| Crystal | System | Functional | Remark | Shortest bond length N-C [Å] | Longest bond length N-C [Å] | Bond length N-Hf [Å] | Height above the adsorbate-free surface's top heavy atom [Å] |
|---|---|---|---|---|---|---|---|
| hydroxylated wurtzite ZnO(0001) (5.6 bridging OH/nm²) | N atom (bonded to 2 C and Hf; one of 2 alike) of intact adsorbed HfCp(NMe2)3, θ = 0.92 nm⁻² | r2SCAN+rVV10 | the slab has an unscreened polarization field; partly dissociated, with a bond stretched by over 18%; a bond of the surface opens | 1.44 | 1.45 | 2.07 | 3.4 |